Compound  Symmetry  Case  Functional  Remark  Result
a-Sc0.8Zr0.2O1.6 deposited on 4H-SiC  -  -  DFT (r2SCAN)  a learned potential made the glass  density ρ of the insulating film 4.080 g/cc; electronic contribution to the insulator's dielectric constant 4.300
Au2Ba8NiZn  #10  -  DFT (r2SCAN)  -  EFG asymmetry parameter η at the Ni site 0.06; electric field gradient V_zz at Au 2.16 ×10²¹ V/m²; EFG asymmetry parameter η at the Au site 0.52
O6ScY3  #148  Sc self-interstitial, at the chemical potential limit most favorable to the defect  r2SCAN with HSE06 band edges  -  formation energy with the Fermi level at midgap -1.17 eV
Si2N2O glass  -  Si-site Cu  hybrid DFT (HSE06)  this method missed its lab check in oxides; a learned potential made the glass  σ of the vertical level E − E_V over sites, q = 0 → -1 0.29 eV
CsK2O4Os  #119  -  DFT (r2SCAN)  -  electric field gradient V_zz at Os 64.7 ×10²¹ V/m²; EFG asymmetry parameter η at the Os site 0.39
Pb2ZrTiO6(100) (I4mm) [perovskite (110)] on Sr2Nb2O7(010) (Cmc21)  -  -  r2SCAN+rVV10  -  work of separation 0.55 J/m2; interfacial dipole -0.57 eV
Au2F5  #15  recoil-free γ-ray resonance absorption by gold-197  DFT (r2SCAN)  -  ΔE_Q(Au) -1.99 mm/s; electric field gradient V_zz at Au -17.2 ×10²¹ V/m²; EFG asymmetry parameter η at the Au site 0.74
OII-hafnium oxide  -  O-site F, Wyckoff 4c, x = 0.48, y = 0.25, z = 0.84, in the chemical potential limit that most favors the defect  r2SCAN with HSE06 band edges  further charges may be stable  formation energy in the 0 charge state with the Fermi level at the valence band maximum 1.08 eV
PrSbTe  #129  -  r2SCAN+rVV10  -  N(E_F) with SOC 0.19 per eV per atom
P43212 SiO2(001) on P63mc GaN(11-20)  -  -  r2SCAN+rVV10  -  work of separation 1.97 J/m2; interfacial dipole 0.85 eV
Ba5Ta2O9(O2)  C2/c  electrons  HSE06 + spin-orbit coupling  -  S at carrier concentration 1e+18 cm⁻³ and T = 300 K -590 μV K⁻¹; S at carrier concentration 1e+19 cm⁻³ and T = 300 K -391 μV K⁻¹; S at carrier concentration 1e+20 cm⁻³ and T = 300 K -194 μV K⁻¹; S at carrier concentration 1e+21 cm⁻³ and T = 300 K -50 μV K⁻¹
scandium niobate (ScNbO4)  #30  Nb-on-Sc antisite defect  r2SCAN with HSE06 band edges  -  double donor level (+/2+) above E_v 3.88 eV; double donor level (+/2+) below E_c 1.04 eV; donor level (0/+) above E_v 4.29 eV; donor ionization energy (0/+) 0.63 eV; acceptor ionization energy (-/0) 4.42 eV; acceptor level (-/0) below E_c 0.50 eV